According to DFT (LDA), Cu2SiPAs (P4mm) has a calculated electronic band gap of 0.00 eV.